According to transition-state theory on rev-vdW-DF2//r²SCAN+rVV10 (no better than guessing on published processes), the initial uptake of MoOCl4 after the inhibitor pyridine (100 Pa; a full layer wherever it stays) on bare Mo(110) versus amorphous SiO2 with 4.1 OH per nm² (precursor at 10 Pa) (remark: this method missed its lab check on sticking probabilities; first steps on ideal surfaces, not a film's selectivity; one patch of a glass that a learned potential made; the limits are for a further step that takes 1 s or no time; the slab has a lower form; this approach missed its lab check on selectivity; uptake on Mo(110) may be too high) has a lower limit of log10 of the uptake rate on Mo(110) over that on SiO2 (550 °C) of -2.4 and a upper limit of log10 of the uptake rate on Mo(110) over that on SiO2 (550 °C) of 3.2.